ScCuSn [P6₃mc] by HSE06 => net magnetic moment 0.00 μB/atom
Zr2MoAl3 [Cmcm] by r²SCAN => bulk modulus 139 GPa
KSr₂YPtZn₃ [P3m1] by r2SCAN+rVV10 => density 4.42 g/cm³, energy above competing phases 39 meV/atom, cohesive energy 2.98 eV/atom, states at Fermi level 0.70 per eV per atom
AgOsO₃ [F4̄3m] by r²SCAN => density 8.73 g/cm³, cohesive energy 4.71 eV/atom, states at Fermi level 0.223 per eV per atom
Tl2In2SeS3 [C2/c], carriers: holes by HSE06 with spin-orbit coupling where it matters, averaged at 300 K, over all directions => mean hole mass in HSE06 0.41 mₑ
Pt3Sn [P-6m2] by PBEsol => density 18.14 g/cm³, energy above competing phases 53 meV/atom, states at Fermi level 0.44 per eV per atom
HfAs₂O₅ [Pbcn], start: r²SCAN by G0W0@r2SCAN => least direct gap by G0W0 from r2SCAN 4.94 eV, excess of the least direct gap over the band gap by G0W0 from r2SCAN 0.02 eV
Nd₄Te₃ [I4̄3d] by r2SCAN+rVV10 => shear modulus 37 GPa, Young's modulus 95 GPa
Ba₂(SO₄)₂·H₂O [P3₁], carriers: electrons by HSE06 with spin-orbit coupling where it matters, over all directions => mean electron effective mass 0.59 m_e
KGa₂Mo₆N₉ [P6̄] by r²SCAN => shear modulus 108 GPa, Young's modulus 267 GPa
Ru₃IrTe₈ [P2/m] by r²SCAN => formation energy -0.35 eV/atom
BaNbSbO₆ [P312] by r²SCAN => net magnetic moment 0.00 μB/atom